When a neutral vacancy on the Na sublattice (V_Na) in Na3N (Pm-3m, #221) (N-rich limit, 32-atom supercell) is calculated with optB88-vdW (remark: doubtful: it includes the strain energy of another functional's geometry), the ΔE_f is 1.95 eV. We ran HSEsol on the (010) face of Sc2InN3 (Pmmn, #59) (d_slab = 6.8 Å) and found that its computed smallest direct gap is 2.546 eV. When the (110) face of Ti3PN (Cmcm, #63) (d_slab = 6.0 Å) is calculated with PET-MAD-S 1.6 (machine-learned potential), the surface energy σ is 2.44 J m-2. We ran DFT-PBEsol on CaRhSiN (P4/nmm, #129) and found that its c33 is 248.5 GPa, its c44 is 67.87 GPa, its Poisson's ratio (Voigt–Reuss–Hill average) is 0.298, its speed of sound (longitudinal, polycrystalline) is 6.417 km s⁻¹, its transverse elastic wave velocity in the polycrystal is 3.441 km s⁻¹ and its Debye temperature derived from elastic moduli is 459.7 K. We ran DFT-PBEsol on the (110) face of Sc2TiAs3 (I4/mmm, #139) (d_slab = 5.3 Å) and found that its surface energy σ is 0.74 J m-2. When Mg6SiCTe2 (Fm-3m, #225) is calculated with DFT (LDA), the extraordinary minus ordinary refractive index is 0.000. When ZrSeH2 (R3m) is calculated with DFT-r2SCAN, the mean atomic volume is 12.4 Å3/atom. When a neutral Ni vacancy (10-fold site) in Ni7GaP2 (I4/mmm) (50-atom cell, from the pure elements) is calculated with DFT-PBEsol, the ΔE_f is 1.11 eV.